At the DFT-HSE06 level, N on Si's site with added H near the interface of nitrided SiO2 on Si(001) (Si side of interface 1, d = 2.6 Å) (remark: one site in one model; includes a wider rearrangement of the stack; not checked against measurements) shows an energy gained on trapping H from an interstitial site 8.6 Å deep in the Si with EF at the bottom of the Si conduction band of 2.43 eV.